First-principles data

DD-RSH-CAM with spin-orbit coupling predicts that BaCu2O2 in I41/amd has a computed band gap of 3.49 eV.

HSE06 hybrid DFT predicts that CsNaTiO3 in Cmcm has a computed band gap of 5.24 eV.

r2SCAN meta-GGA predicts that SrAgIn4 in Cmcm has a computed band gap of 0.00 eV.

r2SCAN+rVV10 predicts that Ag2Sn2Te3 in P21/c has a computed band gap of 0.00 eV.